According to r2SCAN, triclinic NTi<sub>3</sub>Zr<sub>3</sub> (#1) has a mean distance from Ti to its nearest neighbour of 2.088 Å.